{"formula": "Si-terminated bare CoSi2(111) surface (outermost trilayer Si-Co-Si)", "case": "surface Co atom (bonded to 7 Si, and to In of the adsorbate; 0.6 Å below the adsorbate-free surface's top heavy atom; one of 3 alike) beside reacted InMe3 (split into CH3In (on Co and Si), CH3 (on Co and Si) and CH3 (on Si)), coverage 0.91 × 10¹⁴ cm⁻²", "xc": "r²SCAN on r²SCAN+rVV10 geometries", "remark": "other products may be lower", "Bader atomic charge q(Co) in the electronic ground state [e]": -1.12, "q_Bader(Co) with the core hole (hole charge included) [e]": -0.80, "range of initial-state Co 2p3/2 core-level shifts among like atoms (max − min) [eV]": 0.09}